Simulation summary

Calculations on the (001) surface of Ca2Ir2Ga (Immm) with r2SCAN meta-GGA yield a surface energy of 0.9 J/m^2.
Calculations on Rb3NaO8 (I-42m) with r2SCAN+rVV10 yield a density of 3.12 g cm⁻³, a signed distance to the hull of all other phases (positive above) of 50 meV atom⁻¹ and a cohesive energy per atom of 3.12 eV per atom.